DFT results

Ti-Ta-Mo compound TiTa2Mo5 in I4/mmm, +1.6% uniaxial strain along [110] by revTPSS => calculated band gap 0.00 eV
Zr-Ir-Ru compound Zr2IrRu3 in R-3m, +0.75% biaxial strain in the (0001) plane by r²SCAN (remark: doubtful: the average over energy may be far from the value at the Fermi level itself, and can even change the other way) => density of electronic states g(E) within roughly 0.2 eV on either side of the Fermi level 1.097 states/eV per atom